crystal & space group & system & method & remark & result \\
\hline
ScNiZn$_3$Bi$_4$ & R3m & - & r²SCAN+rVV10 & - & total magnetic moment per atom 0.0 μB per atom \\
VGa & P4/mmm & - & r²SCAN & - & mean atomic volume 14 Å³ per atom \\
ScSi$_3$ & I4/mmm & - & r²SCAN & - & mean atomic volume 18 Å³ per atom \\
Li$_3$Be$_2$(PO$_4$)F$_4$ & I-4 & no spin & r²SCAN & - & formation energy -3.0 eV per atom \\
MgF2 & Cmce & - & r²SCAN & - & total magnetic moment per atom 0.0 μB per atom \\
BaPtI$_4$ & I4/mcm & start: HSE06 & GW (G0W0 from HSE06) & - & theoretical band-gap energy 2.9 eV \\
Ta4Ni3PtB4 & Pm & (10-1) surface, no spin & r²SCAN & - & surface energy 3.4 J/m2 \\
Ga$_8$C & P2$_1$/c & - & r²SCAN & - & mean atomic volume 19 Å³ per atom \\
Ta$_3$SiBi$_2$ & C2/m & - & r²SCAN+rVV10 & - & mean atomic volume 22 Å³ per atom \\
NiV2Cl6 & R-3 & - & r²SCAN+U & - & mean atomic volume 22 Å³ per atom \\
SrTiNb$_2$N$_5$ & P2$_1$/m & - & r²SCAN & - & D$_{calc}$ 5.45 g/cm3; decomposition energy (negative if stable) -28 meV atom⁻¹; cohesive energy E$_c$ 6.19 eV per atom; electronic DOS g(E$_F$) 0.10 per eV per atom \\
KSbO3 & R-3 & - & r²SCAN & - & theoretical minimum direct band gap 3.80 eV \\
Zn$_3$Mo$_2$N$_4$ & P-3m1 & - & r²SCAN & - & mean atomic volume 11 Å³ per atom \\
H$_2$Si$_3$CO$_5$ & Fmm2 & - & r²SCAN+rVV10 & - & formation energy -2.1 eV per atom \\
YMgPTe & Pnma & - & diffusion Monte Carlo on cohesion (with LDA's fixed nodes, against r²SCAN+rVV10) & - & diffusion Monte Carlo correction to the cohesive energy -0.07 eV per atom \\
AsTeCl & F-43m & - & r²SCAN+rVV10 & - & D$_{calc}$ 4.72 g/cm3; cohesive energy E$_c$ 2.63 eV per atom \\
TcPd$_5$ & C2/m & - & r²SCAN & - & theoretical band-gap energy 0.0 eV \\
LiCa$_3$RuO$_6$ & R-3c & - & HSE06 & - & theoretical band-gap energy 2.9 eV \\
SrCaFeRuO$_6$ & P2$_1$ & - & r²SCAN & - & max. atomic moment 3.55 μ_B; volume magnetization μ$_{0M}$ 0.00 T; absolute spin polarisation at the Fermi level 0.00 %; E(lowest non-FM order) − E(FM) -24.8 meV per magnetic atom \\
MgCd$_2$FeSn$_2$O$_8$ & C2 & - & r²SCAN+U & - & mean atomic volume 13 Å³ per atom \\
K$_2$ZnSi & Cmcm & - & r²SCAN & - & D$_{calc}$ 2.34 g/cm3; decomposition energy (negative if stable) 0 meV atom⁻¹; cohesive energy E$_c$ 2.06 eV per atom \\
Fe(SCN)2 & C2/m & - & a test of r²SCAN+rVV10's magnetic order (no splitting calculated) & not an altermagnet & HSE06-calculated average altermagnetic (AM) splitting of opposite-spin bands 0.000 eV \\
Cr$_3$TaS$_8$ & P-6m2 & - & r²SCAN & - & incompressibility 34 GPa \\
La$_4$NiTi$_2$N$_7$ & I4mm & - & r²SCAN & - & mean atomic volume 15 Å³ per atom \\